MgZnS2 (Pmn21) / DFT (PBEsol) (remark: without LO-TO splitting) / top zone-centre optical mode 372 cm⁻¹
AuPd2Sn (I-4m2) / PET-OMat-S (machine-learned potential) / lowest zone-centre optic mode frequency (negative when imaginary) 70.23 cm⁻¹
Ga2Mo2C (P63/mmc) / DFT (PBEsol) / V/N 14.2 Å^3/atom
KZnAuSe2 (Cmme) / r2SCAN meta-GGA / heat of formation -0.82 eV per atom